PET-OMat-S+D3(BJ) (machine-learned potential) predicts that a Ca$_\text{Mg}$ center in MgPt$_{3}$O$_{6}$ (Cmmm) (1 in 6) has a ΔE$_{sub}$ of -1.01 eV.
PBEsol gives ZnCd3O8 (R-3) (remark: doubtful) an electron effective mass of 1.41 m_0.
vdW-DF-C09 gives Sc substituting for Rh in Rh (Fm-3m) (1 in 27) (remark: doubtful: it includes the strain energy of another functional's geometry) a ΔE$_{sub}$ of -2.14 eV.
PBEsol predicts that NiPdPt$_{2}$Sn$_{2}$ (Pm) (remark: doubtful: a label or description may not fit the structure that was computed) has a formation energy referenced to the P21/m phases of PdPtSn and NiPtSn of 29.88 meV per atom.
HSE06 gives the (001) surface of SrOsO3 (C2/m) (16.4 Å film) an E$_{vac}$ − E$_{CBM}$ of 4.44 eV.
SCAN+rVV10 predicts that an As$_\text{Sn}$ center in NaCl-type SnSe (1 in 16) has a calculated gap between the highest occupied and lowest unoccupied levels of 0.000 eV.
N12 gives Tl$_{2}$HgGeTe$_{4}$(100) (I$\bar{4}$2m) (8.3 Å film) an ionization potential of 4.91 eV.
LDA predicts that HfPdNiAl(11$\bar{2}$0) (P$\bar{6}$m2) (4.1 Å film) (remark: doubtful: it includes the strain energy of another functional's geometry) has a surface energy of 2.28 J/m^2.
PET-MAD-S 1.6 (machine-learned potential) predicts that SrAu2SnSe3S (P1) has a mean atomic volume of 27.8 A^3/atom.
PET-MAD-S 1.6 (machine-learned potential) predicts that the Cs_K defect in Fr2KAlCl6 (Fm-3m) (substituted fraction x = 1/4) has a ΔE$_{sub}$ of 0.53 eV.
LDA gives YAgSi (Pnma) a density of states N(E) averaged over approximately E$_{F}$ ± 0.4 eV of 0.271 states/eV per atom.
HSE06 gives a film, in (010) orientation, of PdNiSn (about 9 Å thick (on the ordered crystal's own axes), with Ag for the outermost Pd) a density of states N(E) averaged over approximately E$_{F}$ ± 0.2 eV of 0.297 states/eV per atom.